First-principles data

beta-Y2Si2O7 (C2/m), +1.5% biaxial strain in the (100) plane / r2SCAN+D3(BJ) / static dielectric constant: 9
Cs2CdGeCl6 (Fm-3m) / DFT-PBEsol / static dielectric constant: 18
GaAl3P4 (P3m1), lattice fixed to that of GaAl3As4 / DFT-r2SCAN / static dielectric constant: 11
MgAs2 (I4122) / DFT-PBEsol (remark: doubtful) / static dielectric constant: 16
BaCa3Se4 (Cmmm), lattice fixed to that of BaCa3S4 / DFT-PBEsol / static dielectric constant: 12
CaO (P63/mmc), +1.5% (0001) biaxial strain, out-of-plane dimension fixed / r2SCAN+D4 / static dielectric constant: 14 [experiment: unstrained CaO (NaCl type, Fm-3m): static permittivity = 12]
SrGa4S7 (C2/c) / DFT-r2SCAN / static dielectric constant: 10
KNaSe (P4/nmm) / r2SCAN+D4 / static dielectric constant: 8
In2Al3As3P2 (R3m) / DFT-PBEsol (remark: doubtful) / static dielectric constant: 13
YLiO2 (P63/mmc) / LDA+U / static dielectric constant: 19
orthorhombic ZrMo2O8 / DFT-PBEsol / static dielectric constant: 12
CaO2 (C2/c), uniaxial strain ε = +3% along [010] / DFT-PBEsol / static dielectric constant: 10
CsLiZnTe2 (P3m1) / DFT-r2SCAN (remark: doubtful) / static dielectric constant: 10
Sr2TaNbF14 (Pm) / DFT-r2SCAN / static dielectric constant: 9
CdBeSSe (Pmn21), biaxial ε_∥ = +0.8%, (001) plane / DFT-r2SCAN / static dielectric constant: 9
chalcopyrite CuBSe2, uniaxial strain ε = +3% along [110] / DFT-PBEsol (remark: doubtful) / static dielectric constant: 11
Rb2SbF5 (Cmcm) / DFT-PBEsol / static dielectric constant: 8
Mg2Zn2SeTe3 (Cm), on the lattice of Mg2Zn2STe3 / DFT-PBEsol / static dielectric constant: 9
CsC2O2 (C2/m) / DFT-PBEsol / static dielectric constant: 7
MgGa2GeO6 (R3) / r2SCAN+D3(BJ) / static dielectric constant: 12
Ba3Zr2PbO9 (P-3m1), -2.25% (0001) biaxial strain, out-of-plane dimension fixed / DFT-r2SCAN / static dielectric constant: 33
KCuCl2 (I-42d), +1.5% (001) biaxial strain, out-of-plane dimension fixed / DFT-r2SCAN / static dielectric constant: 11
Li2MgSiSe3S (P1), lattice fixed to that of Li2MgGeSe3S / DFT-r2SCAN / static dielectric constant: 7
scheelite-type HfGeO4, uniaxial strain ε = +1.2% along [100] / DFT-r2SCAN / static dielectric constant: 16